monoclinic Gd3ONSe2 [C2/m]
functional: DFT (r2SCAN)
shortest Gd–N bond length: 2.18 Å
shortest Gd–O bond length: 2.30 Å
shortest Gd–Se bond length: 2.87 Å